Calculated properties

## cobalt metal (Co) (space group Fm$\bar{3}$m), (3 0 1)-oriented surface, vicinal to (100), no surface reconstruction
PBEsol results
remark: not checked against measurements
work function: 4.45 eV
observed: Co (fcc, Fm-3m): work function = 5 eV